Computed values

* SeTe<sub>3</sub>W<sub>2</sub> [P-6m2], P3m1 ordering, 0% unlike pairs: HSE06@PBE calculated VBM–CBM gap 0.7 eV
* C<sub>5</sub>Pb<sub>6</sub>Si [Cm]: WC calculated VBM–CBM gap 0.0 eV